Calculated properties

Task: estimate the DFT (r2SCAN) result for a (111)-oriented CdMg5O6 surface in #12 (outermost layer Mg2O, subsurface O).
Answer: outward displacement of the outermost Mg atoms relative to the slab centre -0.14 angstrom and outward displacement of the outermost O atoms relative to the slab centre 0.02 angstrom

Task: estimate the r²SCAN+rVV10 result for a (100)-oriented BS2 surface in #14 (outermost layer S, subsurface 2 S).
Answer: outward displacement of the outermost S atoms relative to the slab centre 0.00 angstrom

Task: estimate the DFT (r2SCAN) result for a (010)-oriented CsFO3S surface in #14 (outermost layer OF, subsurface Cs).
Answer: outward displacement of the outermost F atoms relative to the slab centre 0.13 angstrom and outward displacement of the outermost O atoms relative to the slab centre -0.10 angstrom

Q: What does DFT (r2SCAN) give for a (10-11)-oriented Ir2O6Sr surface in #162 (outermost layer 2 O, subsurface Ir)?
A: The outward displacement of the outermost O atoms relative to the slab centre is -0.05 angstrom.

Task: estimate the r²SCAN+rVV10 result for a (101)-oriented F2Ge surface in #19 (outermost layer Ge, subsurface F).
Answer: outward displacement of the outermost Ge atoms relative to the slab centre -0.05 angstrom

Q: What does DFT (r2SCAN) give for the (100) surface of wilkmanite (Ni3Se4) in #12 (outermost layer Ni, subsurface Se)?
A: The outward displacement of the outermost Ni atoms relative to the slab centre is -2.40 angstrom.

Task: estimate the DFT (r2SCAN) result for a (11-1)-oriented AgC2O6Y surface in #15 (outermost layer YCO2, subsurface O).
Answer: outward displacement of the outermost C atoms relative to the slab centre 0.36 angstrom and outward displacement of the outermost Y atoms relative to the slab centre -0.14 angstrom

Task: estimate the DFT (r2SCAN) result for a (041)-oriented B10RhY2 surface in #55 (outermost layer 3 B, subsurface 2 B).
Answer: outward displacement of the outermost B atoms relative to the slab centre -0.15 angstrom

Task: estimate the r²SCAN+U result for a (112)-oriented CrInO4 surface in #63 (outermost layer O, subsurface O, O, O and Cr).
Answer: outward displacement of the outermost O atoms relative to the slab centre 0.49 angstrom

Q: What does DFT (r2SCAN) give for a (010)-oriented Be2MgS3 surface in #9 (outermost layer MgBeS, subsurface S)?
A: The outward displacement of the outermost Mg atoms relative to the slab centre is -0.26 angstrom, the outward displacement of the outermost Be atoms relative to the slab centre is -0.44 angstrom and the outward displacement of the outermost S atoms relative to the slab centre is 0.05 angstrom.

Task: estimate the DFT (r2SCAN) result for the (101) surface of La3Cr2N6 in I4/mmm (ending in CrN over N).
Answer: outward displacement of the outermost Cr atoms relative to the slab centre -0.12 angstrom and outward displacement of the outermost N atoms relative to the slab centre 0.28 angstrom

Task: estimate the DFT (r2SCAN) result for the (101) surface of SrS2 in I4/mcm (ending in half a plane of Sr over S).
Answer: outward displacement of the outermost Sr atoms relative to the slab centre -0.29 angstrom

Task: estimate the DFT (r2SCAN) result for the (001) surface of LaAu in Pnma (ending in LaAu over LaAu).
Answer: outward displacement of the outermost Au atoms relative to the slab centre -0.25 angstrom and outward displacement of the outermost La atoms relative to the slab centre -0.09 angstrom

Task: estimate the DFT (r2SCAN) result for a (001)-oriented Ag4Bi2O5 surface in #52 (outermost layer Bi2O2, subsurface Ag (out of AgO), O (out of AgO) and 2 O).
Answer: outward displacement of the outermost Bi atoms relative to the slab centre 0.03 angstrom and outward displacement of the outermost O atoms relative to the slab centre -0.08 angstrom

Q: What does r²SCAN+rVV10 give for a (210)-oriented rock-salt CaTe surface in #225 (outermost layer CaTe, subsurface CaTe)?
A: The outward displacement of the outermost Ca atoms relative to the slab centre is -0.20 angstrom and the outward displacement of the outermost Te atoms relative to the slab centre is 0.10 angstrom.

Q: What does DFT (r2SCAN) give for a (120)-oriented FNbO7Ta2 surface in #65 (outermost layer O, subsurface TaO)?
A: The outward displacement of the outermost O atoms relative to the slab centre is 0.20 angstrom.